Calculated properties

amorphous In₂O₃ (a-In₂O₃), O atom (bonded to 4 In; 3.97 Å from the defect) at interstitial H (charge -1; as a hydroxyl; nearest metals In at 2.7 Å, In at 2.8 Å, In at 2.9 Å, In at 3.0 Å and In at 3.1 Å) by HSE06 on r²SCAN geometries (remark: such values missed their lab check; a learned potential made the glass; it may ionize in a larger cell; metals trap two of the electrons, and in HSE06 such forms are almost never as stable as charge +1) → nuclear quadrupole coupling constant C_Q of ¹⁷O 3.30 MHz
monoclinic SrHg₂Sn₂ (#12), r2SCAN-relaxed structure, b < c < a by GGA-PBEsol → ⟨v_F⟩ 6.52 ×10⁵ m/s
Co dopant at the coincidence-site-lattice interface between Ru(0001) and two stacked graphene sheets, substituting for Ru 3.3 Å from the interface plane, one solute atom per 0.82 nm², matched at 13:16 surface cells, rotated by 13.9°, graphene strained by -1% and -1% by r²SCAN+rVV10 (remark: not checked against measurements; an idealized interface, with no sites tried inside the graphene) → segregation energy ΔE_seg from a bulk Ru substitutional site (negative if bound) 0.05 eV
cubic Rh (#225), C on an interstitial site at the 90° (edge) 1/2⟨110⟩ dislocation, b = 1/2⟨110⟩, line direction ⟨112⟩, slip plane (111), defect spacing of 9.3 Å along the line by GGA-PBEsol → C nearest-neighbour distance at the dislocation core 1.98 angstrom, q_Löwdin(C) at the dislocation core -0.60 e, core-centre distance of the minimum-energy site 5.0 angstrom, excess Voronoi volume of the lowest-energy site, evaluated in the undecorated dislocation core 5.6 %
otherwise H-passivated Si(001)-2×1 surface, reaction SiHCl* → Si* + HCl(g) (elimination from an adsorbed fragment; the group's Cl leaves with one of its own H atoms) bridging neighbouring atoms of two dimers in one row (Si and Si), lateral cell area of 2.36 nm² by transition-state theory on ωB97M-V//r²SCAN+rVV10 (remark: not checked against measurements; the reference surface relaxed to a lower form) → log10 of k in 1/s for the activated step at a temperature of 400 °C -7.5, log10 of k in 1/s for the activated step at a temperature of 600 °C -2.6, log10 of k in 1/s for the activated step at a temperature of 800 °C 0.5, log10 of k in 1/s for the activated step at a temperature of 1000 °C 2.6
amorphous In-Ga-Zn oxide (In:Ga:Zn = 1:4:1), Ga atom (with a share of the trapped electrons; neighbours O at 1.87, 1.89 and 2.08 Å; nearest metal Ga at 2.52 Å; 1.71 Å from the defect) at an O vacancy (charge 0; the missing O was bonded to 3 Ga; nearest metals Ga at 1.6 Å, Ga at 1.7 Å, Ga at 2.4 Å, Ga at 2.8 Å and Ga at 3.2 Å) by r²SCAN (remark: such values missed their lab check; a learned potential made the glass) → C_Q(⁷¹Ga) 32.0 MHz, asymmetry η_Q of the quadrupole coupling tensor 0.72
amorphous 3:1:2 indium-gallium-zinc oxide, O atom (neighbours Ga at 1.86 Å (which has 4 O), Zn at 2.06 Å (4 O), In at 2.12 Å (3 O), In at 2.38 Å (6 O); 4.01 Å from the defect) at an O vacancy holding one H (charge 0; as H on metal; the missing O was bonded to 3 In; nearest metals In at 2.0 Å, In at 2.2 Å, In at 2.4 Å, Zn at 3.4 Å and Zn at 3.5 Å) by HSE06 on r²SCAN geometries (remark: not checked against measurements; a learned potential made the glass; it may ionize in a larger cell; this form is never the stable one in HSE06) → ¹⁷O isotropic hfcc -116 MHz, oxygen-17 principal hyperfine parameter A of smallest magnitude -105 MHz, ¹⁷O hyperfine coupling A_yy (intermediate-magnitude principal value) -105 MHz, principal ¹⁷O HFCC (largest in magnitude) -138 MHz
H/Si₀.₅Ge₀.₅(100)-(2×1) at a coverage of one H on each dimer atom, etch step (*Si)2(*SiH)Ge(OH) + H2O(g) → (*Si)(*SiH)Ge(OH)2 + *SiH (H2O breaking the Ge-Si back bond), Ge center, neighbors before reaction O (1.81 Å), Si (2.40 Å), Si (2.42 Å) and Si (2.46 Å), scission of the 2.42 Å bond, 1.22 nm² cell by rev-vdW-DF2//r²SCAN+rVV10 (remark: not checked against measurements; one random arrangement of the alloy) → reactant adsorption energy (negative if bound) -0.45 eV, reaction energy from separated reactants to product 0.30 eV
α-quartz SiO₂ (#154), As–vacancy complex (As_Si–V_O), net magnetization 0 μB (q = +1), 1 μB (q = 0), metastable geometry for q = +1 by r²SCAN (remark: such barriers missed their lab check, and real ones can be far lower) → Marcus barrier for electron capture in charge state +1 0.23 eV, classical h⁺ capture barrier (CCD curve crossing, q_initial = 0) 0.89 eV, Marcus-theory energy barrier to hole capture, initial charge 0 0.42 eV
cubic Al₃Sc (#221), freestanding 0.61-nm-thick (100)-oriented thin film, 3 atomic planes, Al termination on each side, ordered H adsorption on the top surface at 6 atoms nm⁻², [011] transport at 300 K by PBEsol on rescaled r²SCAN geometries (remark: not checked against measurements) → ballistic-limit G/W 5.45 G₀/nm, ballistic Landauer conductance per cross-sectional area G/A 0.691 ×10¹⁵ S/m², conductance per unit cross section relative to bulk in the ballistic limit 1.20, relative conductivity σ/σ_bulk (constant-τ approximation, same τ for both) 0.961, G_bal/G_bal,clean along the same crystal direction 0.978
one Ta atom on free-standing monolayer 1T-HfSe2 with one Se vacancy in the upper face by rev-vdW-DF2 on r²SCAN+rVV10 geometries (remark: the same calculation in r2SCAN+rVV10 missed its lab check) → E_sheet + E_free atom − E_sheet+atom at the most stable site 5.56 eV, energy at the global minimum site vs. adatom on the pristine sheet -0.37 eV
Ti(HBr)(NH2)Br2 adsorbed on N/Ti-terminated TiN(100) by r²SCAN+rVV10//rev-vdW-DF2 (remark: the same calculation in rev-vdW-DF2 missed its lab check) → formation energy relative to Ti(s), HBr(g), NH₃(g) and H₂(g) -6.71 eV